| Crystal | Space group | Case | Method | Remark | Result |
|---|---|---|---|---|---|
| BaSn2Te3 | C2/c | - | DFT-r2SCAN | doubtful | direction-averaged hole mass mh (harmonic mean) 0.712 m_e |
| TiIn3N4 | Pm | - | DFT-HSE06 | without LO-TO splitting | highest-frequency Γ mode without LO–TO splitting 621 1/cm |
| Ga2AlAsSb2 | P3m1 | - | AM05 | - | calculated band gap 0.0 eV |
| RuAgZnSn | F-43m | - | DFT-HSE06 | doubtful: differences from other cells or methods may come from unequal k-meshes, smearings or other settings | lowest q = 0 optical phonon frequency ν_opt (minus sign if imaginary) 104.0 1/cm |
| beta-InSe | P63/mmc | - | optB88-vdW | - | lowest q = 0 optical phonon frequency ν_opt (minus sign if imaginary) 17.53 1/cm |
| Na3HF2 | Immm | under uniaxial strain of +1.6% in the [001] direction | GW (G0W0 from r2SCAN) | - | calculated band gap 8.3 eV |
| Ba3Ti2O7 | Fmm2 | - | B1WC | - | calculated minimum direct band gap 3.656 eV |
| ordered In0.5Al0.5Te | Cm | - | MS1 | - | direction-averaged hole mass mh (harmonic mean) 0.388 m_e |